Calculated properties

r2SCAN meta-GGA predicts that neutral antisite Ca on the Bi sublattice (CaBi) in tetragonal BiIn$_2$Ca (space group P4/mmm) (simulation box of 32 atoms) has a DOS within ~0.4 eV of E$_F$ of 0.428 states/eV per atom.